Computed values

crystal, symmetry, theory, shear modulus of elasticity [GPa], Young's modulus [GPa], Poisson's ratio ν, mass per unit volume [g/cm³], incompressibility K [GPa], universal anisotropy index (5G_V/GR + KV/KR − 6)
Cs3Ba4(CO3)3F5, P63mc, r2SCAN meta-GGA, 20.3, 52.6, 0.29, 4.64, 42.2, 0.07
SnTlSbO6, No. 102, r2SCAN meta-GGA, 75.4, 199, 0.32, 7.88, 181, 1.9